Computed values

crystal  case  theory  remark  result
one Mo atom on suspended single-layer 1H-WS2 with two vertically aligned S vacancies, one per face  adsorbed state, 79-atom supercell of the sheet  HSE06+rVV10 on r2SCAN+rVV10 geometries  -  E_HOMO vs. vacuum level on the side with the atom -5.64 eV; ε_LUMO relative to E_vac on the atom's side -3.90 eV
single Sb atom on freestanding monolayer 1H-WSe2 with one W and its six coordinating Se atoms removed  adsorbed state, 74-atom supercell of the sheet  r2SCAN+rVV10  -  E_HOMO vs. vacuum level on the side with the atom -5.33 eV; ε_LUMO relative to E_vac on the atom's side -5.09 eV
one Cr atom on free-standing monolayer h-BN with a single B vacancy, at 2% biaxial tension  where it lands, in a periodic sheet of 71 atoms  HSE06+rVV10 on r2SCAN+rVV10 geometries  -  E_HOMO vs. vacuum level on the side with the atom -6.01 eV; ε_LUMO relative to E_vac on the atom's side -1.94 eV
single V atom on freestanding 1T-SnS2 monolayer with two S vacancies at nearest sites on opposite faces  adsorbed state, 46-atom supercell of the sheet  r2SCAN+rVV10  -  E_HOMO vs. vacuum level on the side with the atom -5.41 eV; ε_LUMO relative to E_vac on the atom's side -5.15 eV
Ru single atom on pristine 1H-phase MoSe2 monolayer, free-standing  adsorbed state, 81-atom supercell of the sheet  r2SCAN+rVV10  -  E_HOMO vs. vacuum level on the side with the atom -4.99 eV; ε_LUMO relative to E_vac on the atom's side -4.18 eV
single Au atom on free-standing monolayer 1H-MoSe2 with one Se of the top layer substituted by O  at its adsorption site for approach from above, sheet supercell of 81 atoms  HSE06+rVV10 on r2SCAN+rVV10 geometries  -  E_HOMO vs. vacuum level on the side with the atom -5.20 eV; ε_LUMO relative to E_vac on the atom's side -4.32 eV
one Nb atom on free-standing pristine monolayer 1H-MoSe2  where it lands, in a periodic sheet of 81 atoms  HSE06+rVV10 on r2SCAN+rVV10 geometries  -  E_HOMO vs. vacuum level on the side with the atom -4.51 eV; ε_LUMO relative to E_vac on the atom's side -3.52 eV
single Pt atom on freestanding monolayer 1H-MoSe2 with one Mo and three adjacent Se atoms removed from the upper face  at its adsorption site for approach from above, sheet supercell of 77 atoms  HSE06+rVV10 on r2SCAN+rVV10 geometries  -  E_HOMO vs. vacuum level on the side with the atom -5.68 eV; ε_LUMO relative to E_vac on the atom's side -4.79 eV
one Pb atom on a free-standing 1H-WSe2 sheet with an isolated W vacancy  at its adsorption site for approach from above, sheet supercell of 80 atoms  HSE06+rVV10 on r2SCAN+rVV10 geometries  -  E_HOMO vs. vacuum level on the side with the atom -4.97 eV; ε_LUMO relative to E_vac on the atom's side -4.21 eV
single Au atom on freestanding 1T-HfS2 monolayer with two S vacancies at nearest sites on opposite faces  adsorbed state, 46-atom supercell of the sheet  r2SCAN+rVV10  -  E_HOMO vs. vacuum level on the side with the atom -4.97 eV; ε_LUMO relative to E_vac on the atom's side -4.86 eV
single Rh atom on free-standing monolayer 1H-MoSe2 with one Se of the top layer substituted by O  at its adsorption site for approach from above, sheet supercell of 81 atoms  HSE06+rVV10 on r2SCAN+rVV10 geometries  -  E_HOMO vs. vacuum level on the side with the atom -5.13 eV; ε_LUMO relative to E_vac on the atom's side -3.81 eV
one Cr atom on free-standing monolayer 1T-PtSe2 with two Se vacancies, one in each face and as close as they can be  where it lands, in a periodic sheet of 46 atoms  HSE06+rVV10 on r2SCAN+rVV10 geometries  -  E_HOMO vs. vacuum level on the side with the atom -5.59 eV; ε_LUMO relative to E_vac on the atom's side -4.95 eV
Al/h-BN free-standing monolayer with a pentagon-heptagon grain boundary, tilt angle 21.8°, homoelemental B-B bonds (one Al atom)  at its adsorption site for approach from above, sheet supercell of 96 atoms  HSE06+rVV10 on r2SCAN+rVV10 geometries  the cell has a second, opposite boundary  E_HOMO vs. vacuum level on the side with the atom -4.18 eV; ε_LUMO relative to E_vac on the atom's side -2.70 eV
single Pt atom on freestanding 1T-SnS2 monolayer with two S vacancies at nearest sites on opposite faces  adsorbed state, 46-atom supercell of the sheet  r2SCAN+rVV10  -  E_HOMO vs. vacuum level on the side with the atom -6.20 eV; ε_LUMO relative to E_vac on the atom's side -4.94 eV
free-standing pristine monolayer InSe  -  HSE06+rVV10 on r2SCAN+rVV10 geometries  -  highest occupied molecular orbital (HOMO) energy with respect to vacuum -6.59 eV; E_LUMO vs. vacuum -4.11 eV
single Pt atom on freestanding monolayer h-BN with one N vacancy  at its adsorption site for approach from above, sheet supercell of 71 atoms  r2SCAN+rVV10  -  E_HOMO vs. vacuum level on the side with the atom -3.81 eV; ε_LUMO relative to E_vac on the atom's side -2.43 eV
one gallium atom on an unsupported, defect-free monolayer of GaS  adsorbed state, 64-atom supercell of the sheet  r2SCAN+rVV10  -  E_HOMO vs. vacuum level on the side with the atom -3.89 eV; ε_LUMO relative to E_vac on the atom's side -3.51 eV
single Cr atom on suspended 1H-MoS2 monolayer with a 21.8° 5-7 tilt grain boundary having S-S bonds  adsorbed state, 120-atom supercell of the sheet  HSE06+rVV10 on r2SCAN+rVV10 geometries  the cell has a second, opposite boundary  E_HOMO vs. vacuum level on the side with the atom -5.80 eV; ε_LUMO relative to E_vac on the atom's side -5.42 eV
single Ga atom on freestanding 1T-PtS2 monolayer with two S vacancies at nearest sites on opposite faces  adsorbed state, 46-atom supercell of the sheet  HSE06+rVV10 on r2SCAN+rVV10 geometries  -  E_HOMO vs. vacuum level on the side with the atom -6.09 eV; ε_LUMO relative to E_vac on the atom's side -4.96 eV
single Pd atom on freestanding 1T-SnS2 monolayer with two S vacancies at nearest sites on opposite faces  adsorbed state, 46-atom supercell of the sheet  r2SCAN+rVV10  -  E_HOMO vs. vacuum level on the side with the atom -6.19 eV; ε_LUMO relative to E_vac on the atom's side -4.97 eV
one Ru atom on free-standing pristine monolayer 1H-WSe2  where it lands, in a periodic sheet of 81 atoms  HSE06+rVV10 on r2SCAN+rVV10 geometries  -  E_HOMO vs. vacuum level on the side with the atom -5.02 eV; ε_LUMO relative to E_vac on the atom's side -3.56 eV
one Ni atom on suspended single-layer 1H-MoSe2 with two vertically aligned Se vacancies, one per face  adsorbed state, 79-atom supercell of the sheet  r2SCAN+rVV10  -  E_HOMO vs. vacuum level on the side with the atom -5.43 eV; ε_LUMO relative to E_vac on the atom's side -4.28 eV
one Sn atom on free-standing monolayer h-BN with a four-atom hole (one B and its three neighbours)  where it lands, in a periodic sheet of 68 atoms  HSE06+rVV10 on r2SCAN+rVV10 geometries  -  E_HOMO vs. vacuum level on the side with the atom -4.03 eV; ε_LUMO relative to E_vac on the atom's side -2.65 eV
Hf single atom on pristine 1H-phase WS2 monolayer, free-standing  adsorbed state, 81-atom supercell of the sheet  HSE06+rVV10 on r2SCAN+rVV10 geometries  -  E_HOMO vs. vacuum level on the side with the atom -4.22 eV; ε_LUMO relative to E_vac on the atom's side -3.63 eV
lone cesium atom on a free-standing one-layer 1T-PtS2 membrane with one missing S atom in the top face  at its adsorption site for approach from above, sheet supercell of 47 atoms  r2SCAN+rVV10  -  E_HOMO vs. vacuum level on the side with the atom -4.40 eV; ε_LUMO relative to E_vac on the atom's side -3.96 eV
isolated Ta atom on a suspended pristine 1T-SnS2 monolayer  adsorbed state, 48-atom supercell of the sheet  r2SCAN+rVV10  -  E_HOMO vs. vacuum level on the side with the atom -6.37 eV; ε_LUMO relative to E_vac on the atom's side -5.56 eV
single Mg atom on freestanding 1T-PtSe2 monolayer with two Se vacancies at nearest sites on opposite faces  adsorbed state, 46-atom supercell of the sheet  r2SCAN+rVV10  -  E_HOMO vs. vacuum level on the side with the atom -5.25 eV; ε_LUMO relative to E_vac on the atom's side -4.61 eV
lone lithium atom on a free-standing one-layer 1T-ZrS2 membrane with one missing S atom in the top face  at its adsorption site for approach from above, sheet supercell of 47 atoms  r2SCAN+rVV10  the spin state depends on the k-mesh  E_HOMO vs. vacuum level on the side with the atom -4.80 eV; ε_LUMO relative to E_vac on the atom's side -4.71 eV
one Cu atom adsorbed on 4% biaxially tensile-strained free-standing monolayer h-BN with a single B vacancy  adsorbed state, 71-atom supercell of the sheet  HSE06+rVV10 on r2SCAN+rVV10 geometries  -  E_HOMO vs. vacuum level on the side with the atom -6.57 eV; ε_LUMO relative to E_vac on the atom's side -4.38 eV
one Li atom on free-standing pristine monolayer h-BN, at 4% biaxial tension  where it lands, in a periodic sheet of 72 atoms  HSE06+rVV10 on r2SCAN+rVV10 geometries  -  E_HOMO vs. vacuum level on the side with the atom -3.05 eV; ε_LUMO relative to E_vac on the atom's side -1.74 eV
one Mo adatom on a free-standing one-layer h-BN sheet with a single B vacancy whose 3 rim atoms are O in place of the host atoms  adsorbed state, 71-atom supercell of the sheet  HSE06+rVV10 on r2SCAN+rVV10 geometries  -  E_HOMO vs. vacuum level on the side with the atom -4.08 eV; ε_LUMO relative to E_vac on the atom's side -1.73 eV
free-standing monolayer 1H-MoS2 with two S vacancies, one in each face and as close as they can be, at 2% biaxial tension  in a periodic sheet of 79 atoms  r2SCAN+rVV10  -  highest occupied molecular orbital (HOMO) energy with respect to vacuum -5.95 eV; E_LUMO vs. vacuum -5.02 eV